Simulation summary

crystal & space group & functional & result \\
\hline
LaCoRhSi2 & I-4m2 & r2SCAN & mean Bader atomic volume of lanthanum 20.2 Å^3; mean Bader atomic volume of cobalt 14.0 Å^3; mean Bader atomic volume of rhodium 19.6 Å^3; mean Bader atomic volume of silicon 15.8 Å^3 \\
Sn$_{2}$GaPd$_{8}$ & Immm & r2SCAN & mean Bader atomic volume of palladium 16.9 Å^3; mean Bader atomic volume of gallium 11.7 Å^3; mean Bader atomic volume of tin 15.7 Å^3 \\
Zn2P2S6 & C2/m & r²SCAN+rVV10 & mean Bader atomic volume of zinc 11.2 Å^3; mean Bader atomic volume of phosphorus 10.7 Å^3; mean Bader atomic volume of sulfur 25.7 Å^3 \\
Pd3PtAu2 & P4/mmm & r2SCAN & mean Bader atomic volume of palladium 14.7 Å^3; mean Bader atomic volume of platinum 16.4 Å^3; mean Bader atomic volume of gold 17.1 Å^3 \\
Pu$_{3}$LaK$_{4}$O$_{12}$ & C2/m & r²SCAN+U & mean Bader atomic volume of potassium 18.7 Å^3; mean Bader atomic volume of lanthanum 18.2 Å^3; mean Bader atomic volume of plutonium 14.2 Å^3; mean Bader atomic volume of oxygen 15.5 Å^3 \\
TcLaLi$_{2}$N$_{4}$ & Pmn2$_{1}$ & r2SCAN & mean Bader atomic volume of lithium 3.1 Å^3; mean Bader atomic volume of lanthanum 19.9 Å^3; mean Bader atomic volume of technetium 11.7 Å^3; mean Bader atomic volume of nitrogen 16.4 Å^3 \\
Na2BaNb2O7 & Imm2 & r2SCAN & mean Bader atomic volume of sodium 8.3 Å^3; mean Bader atomic volume of barium 21.0 Å^3; mean Bader atomic volume of niobium 9.4 Å^3; mean Bader atomic volume of oxygen 15.3 Å^3 \\
CaRhGa2 & Cmcm & r2SCAN & mean Bader atomic volume of calcium 13.8 Å^3; mean Bader atomic volume of rhodium 22.8 Å^3; mean Bader atomic volume of gallium 19.7 Å^3 \\
VK$_{3}$Te$_{2}$Se$_{2}$ & Fmm2 & r²SCAN+rVV10 & mean Bader atomic volume of potassium 22.8 Å^3; mean Bader atomic volume of vanadium 11.8 Å^3; mean Bader atomic volume of tellurium 52.9 Å^3; mean Bader atomic volume of selenium 42.6 Å^3 \\
MnN$_{2}$F$_{2}$ & C2/m & r²SCAN+rVV10 & mean Bader atomic volume of manganese 10.4 Å^3; mean Bader atomic volume of nitrogen 16.3 Å^3; mean Bader atomic volume of fluorine 14.7 Å^3 \\
Hf$_{4}$ScC$_{3}$N$_{2}$ & R-3m & r2SCAN & mean Bader atomic volume of scandium 8.9 Å^3; mean Bader atomic volume of hafnium 11.0 Å^3; mean Bader atomic volume of carbon 13.6 Å^3; mean Bader atomic volume of nitrogen 13.7 Å^3 \\
Ir$_{2}$NiMo & I4/mmm & r2SCAN & mean Bader atomic volume of molybdenum 11.9 Å^3; mean Bader atomic volume of nickel 10.3 Å^3; mean Bader atomic volume of iridium 16.2 Å^3 \\
WOF$_{3}$ & C2/m & r²SCAN+U+rVV10 & mean Bader atomic volume of tungsten 9.6 Å^3; mean Bader atomic volume of oxygen 13.0 Å^3; mean Bader atomic volume of fluorine 13.1 Å^3 \\
Pt$_{4}$Nb & Imma & r2SCAN & mean Bader atomic volume of niobium 11.8 Å^3; mean Bader atomic volume of platinum 17.0 Å^3 \\
Sn$_{5}$NiY$_{3}$ & P-62m & r2SCAN & mean Bader atomic volume of yttrium 17.5 Å^3; mean Bader atomic volume of nickel 16.7 Å^3; mean Bader atomic volume of tin 30.1 Å^3 \\
Al$_{5}$ZnTi$_{6}$ & Cmmm & r2SCAN & mean Bader atomic volume of titanium 12.8 Å^3; mean Bader atomic volume of zinc 19.8 Å^3; mean Bader atomic volume of aluminum 19.1 Å^3 \\
SnKCsSeS$_{2}$ & C2/m & r²SCAN+rVV10 & mean Bader atomic volume of cesium 39.0 Å^3; mean Bader atomic volume of potassium 22.8 Å^3; mean Bader atomic volume of tin 19.5 Å^3; mean Bader atomic volume of selenium 44.8 Å^3; mean Bader atomic volume of sulfur 37.2 Å^3 \\
Tl$_{2}$CsBr$_{2}$Cl & I4/mmm & r²SCAN+rVV10 & mean Bader atomic volume of cesium 38.2 Å^3; mean Bader atomic volume of thallium 34.1 Å^3; mean Bader atomic volume of bromine 40.8 Å^3; mean Bader atomic volume of chlorine 36.3 Å^3 \\
Sc$_{8}$As$_{3}$NS$_{3}$ & R-3m & r2SCAN & mean Bader atomic volume of scandium 12.2 Å^3; mean Bader atomic volume of arsenic 31.1 Å^3; mean Bader atomic volume of nitrogen 16.5 Å^3; mean Bader atomic volume of sulfur 27.3 Å^3 \\
GaFeMn$_{4}$ & C2/m & r2SCAN & mean Bader atomic volume of manganese 12.7 Å^3; mean Bader atomic volume of iron 13.4 Å^3; mean Bader atomic volume of gallium 15.5 Å^3 \\
RuLiNa$_{3}$O$_{5}$ & P-1 & r2SCAN & mean Bader atomic volume of sodium 7.7 Å^3; mean Bader atomic volume of lithium 3.2 Å^3; mean Bader atomic volume of ruthenium 9.6 Å^3; mean Bader atomic volume of oxygen 14.9 Å^3 \\
La2RuSn2 & C2/m & r2SCAN & mean Bader atomic volume of lanthanum 25.7 Å^3; mean Bader atomic volume of ruthenium 24.3 Å^3; mean Bader atomic volume of tin 30.9 Å^3 \\
SnHfMnO$_{6}$ & P4$_{2}$nm & r²SCAN+U & mean Bader atomic volume of manganese 6.8 Å^3; mean Bader atomic volume of hafnium 9.9 Å^3; mean Bader atomic volume of tin 9.9 Å^3; mean Bader atomic volume of oxygen 12.5 Å^3 \\
Cr$_{8}$N & P4$_{2}$/mnm & r2SCAN & mean Bader atomic volume of chromium 12.5 Å^3; mean Bader atomic volume of nitrogen 9.1 Å^3 \\